First-principles data

- orthorhombic K2CdGe [Cmcm], pressure: 3 GPa: HSE06 hybrid DFT cell length a 10.09 Å, unit-cell parameter b 7.908 Å, c lattice constant 6.047 Å, mass density 3.623 g cm⁻³, average nearest-neighbour interatomic distance 3.000 Å, shortest K nearest-neighbour distance 3.417 Å
- monoclinic C20H12As4S4 [C2/c]: vdW-DF2 E_form -0.04 eV/atom
- monoclinic Mn16SnGe [C2/m]: DFT-LDA density of states within about 0.4 eV of the Fermi energy 1.226 states/eV per atom
- hexagonal Zr6GaP2 [P-62m]: HSE06 hybrid DFT volume 19.2 Å³/atom
- rhombohedral BaAl2HfO6 [R-3]: DFT (PBEsol) (remark: doubtful) hole effective mass m_h* harmonically averaged over directions 2.072 m_e
- tetragonal La2CoPt3Ge4 [P-4m2], AFM, alternating (110) planes: DFT (PBEsol) mass density 10.84 g cm⁻³, average nearest-neighbour interatomic distance 2.649 Å
- monoclinic Au5Bi [P2/m]: DFT (PBEsol) (remark: without LO-TO splitting) ω_max(Γ) 125 cm-1
- hexagonal InScN2 [P-6m2]: r2SCAN meta-GGA volume 14.1 Å³/atom